First-principles data

Crystal; System; Functional; Remark; Result
oxidative reaction of CH3C(O)OOH with the Si–Si linkage of the silicon model cluster Si(OH)3–SiH(SiH3)2 in aqueous medium; 3 additional explicit water molecules, 1 M etchant, stepwise oxidation; PBE0-D3(BJ)/SMD//B3LYP-D4; "this method missed its lab check; in ωB97M-V/SMD it lies below a neighboring minimum, so is no barrier from that side"; Gibbs energy ΔG of transition state 2 (transfer of hydrogen) relative to the infinitely separated reactants at 25 °C 47.8 kJ mol⁻¹
NH3-assisted aqueous reaction Si(OSiH3)3-NHSiH3 + H2O (Si–N cleavage, Si oxynitride cluster model); with 3 extra explicit water molecules and 1 M etchant, via an associative route; LC-ωPBE-D3(BJ)/SMD//B3LYP-D4; "this method missed its lab check; in ωB97M-V/SMD it lies below a neighboring minimum, so is no barrier from that side"; Gibbs energy ΔG of transition state 2 (transfer of hydrogen) relative to the infinitely separated reactants at 25 °C 45.7 kJ mol⁻¹
F⁻-induced Si–C bond scission in SiF3–CH3 (low-k SiCOH cluster model) in aqueous solution; with 6 extra explicit water molecules and 1 M etchant, via an associative route; PBE0-D3(BJ)/SMD//B3LYP-D4; "this method missed its lab check; in ωB97M-V/SMD it lies below a neighboring minimum, so is no barrier from that side; the vibrations don't confirm a saddle"; Gibbs energy at 25 °C of the second transition state, where the silicon–oxygen bond forms, referenced to infinitely separated reactants 19.7 kJ mol⁻¹
the aqueous cleavage of the Si-Si bond of SiF-Si at a corner of a ten-atom cage cut from silicon and capped with H, as on a (111) face (a cluster model of silicon) by water (helped by NH3); 3 further explicit waters, etchant at 1 mol/L, associative path; r²SCAN-D4/SMD//B3LYP-D4; "this method missed its lab check; no saddle was found, so a constrained structure stands in for it"; free energy of the Si–Si cleavage transition state TS2 at 25 °C relative to the reactants at infinite separation 44.0 kJ mol⁻¹
Ge(OH)F2-OSiH3 (SiGe-oxide cluster model), Ge-O bond cleavage by H2O2 (aq) with O-O kept; with 3 extra explicit water molecules and 1 M etchant, via an associative route; LC-ωPBE-D3(BJ)/SMD//B3LYP-D4; "this method missed its lab check; in ωB97M-V/SMD it lies below a neighboring minimum, so is no barrier from that side"; Gibbs energy ΔG of transition state 2 (transfer of hydrogen) relative to the infinitely separated reactants at 25 °C 13.9 kJ mol⁻¹
the aqueous cleavage of the Si-H bond of Si(SiH3)3-H (a cluster model of silicon) by F⁻; no further explicit waters, etchant at 1 mol/L, associative path; PBE0-D3(BJ)/SMD//B3LYP-D4; "this method missed its lab check; no saddle was found, so a constrained structure stands in for it; in ωB97M-V/SMD it lies below a neighboring minimum, so is no barrier from that side; with so few waters the separated reactants lie too high, so the etchant seems too reactive"; relative free energy of TS2 at 25 °C (Si-H cleavage, separated reactants taken as zero) 76.9 kJ mol⁻¹
cleavage of the Si–C bond in Si(CH3)(OH)2-CH3, a molecular model of low-k organosilicate glass, by aqueous HF; dissociative reaction path, 1 M etchant, 3 added explicit waters; LC-ωPBE-D3(BJ)/SMD//B3LYP-D4; "this method missed its lab check; no saddle was found, so a constrained structure stands in for it"; Gibbs energy at 25 °C of the 2nd TS (Si–F bond formation, 2 hydrogen transfers) minus that of the separated reactants 130.5 kJ mol⁻¹
aqueous cleavage of the In-O bond of In(OH)2(H2O)-OZn(OH)(H2O)2 (a cluster model of an oxide of In, Ga, Zn or Sn, such as IGZO or ITO) by H2O2 (keeping its O-O bond); 3 extra explicit H2O, [etchant] = 1 M, incoming ligand coordinates to the metal first; PBE0-D3(BJ)/SMD//B3LYP-D4; "this method missed its lab check; in ωB97M-V/SMD it lies below a neighboring minimum, so is no barrier from that side; includes the metal's uptake of water; the metal may hold too few waters; forms with a further bridge, which can be much lower, were left out"; Gibbs energy ΔG of transition state 2 (transfer of hydrogen) relative to the infinitely separated reactants at 25 °C 0.2 kJ mol⁻¹
the aqueous cleavage of the Ge-H bond of GeH2(GeH3)-H (a cluster model of germanium) by NH2O⁻; 3 further explicit waters, etchant at 1 mol/L, associative path; PBE0-D3(BJ)/SMD//B3LYP-D4; "this method missed its lab check; no saddle was found, so a constrained structure stands in for it"; relative free energy of TS2 at 25 °C (Ge-H cleavage, separated reactants taken as zero) 123.2 kJ mol⁻¹
H3O⁺-assisted cleavage of the Sn–O bond by HF in water for the Sn(OH)-OSnOH cluster model of SnO; 3 additional explicit water molecules, 1 M preassociated etchant, incoming ligand binds to the metal first; LC-ωPBE-D3(BJ)/SMD//B3LYP-D4; "this method missed its lab check; no saddle was found, so a constrained structure stands in for it; includes the metal's uptake of water; the metal may hold too few waters; forms with a further bridge, which can be much lower, were left out"; relative free energy of TS2 at 25 °C (Sn-O cleavage, separated reactants taken as zero) -121.4 kJ mol⁻¹
cleavage of the Ge–Ge bond in the Ge cluster model GeH2(GeH3)-GeH3 by aqueous HF2⁻; reactants plus 4 explicit H2O, etchant conc. 1 M, direct non-adduct route; r²SCAN-D4/SMD//B3LYP-D4; "this method missed its lab check; the vibrations don't confirm a saddle"; Gibbs energy ΔG of transition state 2 (transfer of hydrogen) relative to the infinitely separated reactants at 25 °C 143.4 kJ mol⁻¹
wet-etch step in which acid hydrolysis with H3O⁺(aq) breaks the B-O bond of B(OH)2-OSi(OH)3 (model cluster for borosilicate glass); with 2 extra explicit water molecules and 1 M etchant, via an associative route; LC-ωPBE-D3(BJ)/SMD//B3LYP-D4; "this method missed its lab check; in ωB97M-V/SMD it lies below a neighboring minimum, so is no barrier from that side; a structure keeps a stray imaginary mode; probably too high, as the hydronium must stay beside the bond"; Gibbs energy ΔG of transition state 2 (transfer of hydrogen) relative to the infinitely separated reactants at 25 °C 58.6 kJ mol⁻¹